DFT results

Formula	Space group	Functional	Remark	Calculated excess of the smallest direct bandgap over the fundamental bandgap at the DD-RSH-CAM level [eV]
ZnGaSbTe	Pmn21	DD-RSH-CAM with spin-orbit coupling	-	0.12
NaSrHfNbO6	#216	DD-RSH-CAM with spin-orbit coupling	-	0.00
Mg2ScSbO6	R3	DD-RSH-CAM with spin-orbit coupling	-	0.04
Ca2ZnO3	#36	DD-RSH-CAM with spin-orbit coupling	-	0.04
Be2GeSiN4	#82	DD-RSH-CAM with spin-orbit coupling	-	0.11
Ga2GeO5	Pnnm	DD-RSH-CAM with spin-orbit coupling	-	0.02
LaSbS3	#14	DD-RSH-CAM with spin-orbit coupling	-	0.25
GaAl2P3	#9	DD-RSH-CAM with spin-orbit coupling	-	0.36
Mg2GeO4	#62	DD-RSH-CAM with spin-orbit coupling	-	0.00
orthorhombic CaHfO3	Pnma	DD-RSH-CAM with spin-orbit coupling	-	0.00
Ca4ZnO5	#166	DD-RSH-CAM with spin-orbit coupling	-	0.02
Ti2ON2	#1	DD-RSH-CAM	-	0.00
Ag2CdSiTeSe3	#8	DD-RSH-CAM with spin-orbit coupling	-	0.02
BaTi4O9	#59	DD-RSH-CAM with spin-orbit coupling	-	0.26
chalcopyrite BeSiP2	-	DD-RSH-CAM	-	0.00
Mg5CdS6	#157	DD-RSH-CAM with spin-orbit coupling	-	0.00
RbScHBP2O9	#2	DD-RSH-CAM with spin-orbit coupling	-	0.04
K2ZnSe2	#72	DD-RSH-CAM with spin-orbit coupling	-	0.00
In4S5	#12	DD-RSH-CAM with spin-orbit coupling	-	0.05
Ga3AlSe4	#186	DD-RSH-CAM with spin-orbit coupling	-	0.41
Rb2GeTe3O12	#166	DD-RSH-CAM with spin-orbit coupling	-	0.26
BaSrHfSnO6	#216	DD-RSH-CAM with spin-orbit coupling	-	0.00
orthorhombic MgGeN2	Pna21	DD-RSH-CAM with spin-orbit coupling	-	0.00
PbSb2O6-type CaSb2O6	#162	DD-RSH-CAM with spin-orbit coupling	-	0.26
BeP2	C2/c	DD-RSH-CAM	-	0.10
Sc2TiO5	#63	DD-RSH-CAM	-	0.07
Mg2Ge3O8	#12	DD-RSH-CAM with spin-orbit coupling	-	0.25
inverse spinel Mg2SnO4	#74	DD-RSH-CAM with spin-orbit coupling	-	0.00
SrWN3	#1	DD-RSH-CAM with spin-orbit coupling	-	0.29
InAsO3	#62	DD-RSH-CAM with spin-orbit coupling	-	0.17
Cs6MgTe4	#186	DD-RSH-CAM with spin-orbit coupling	-	0.00
Er2Hf2O7 pyrochlore	-	DD-RSH-CAM	4f levels left out	0.04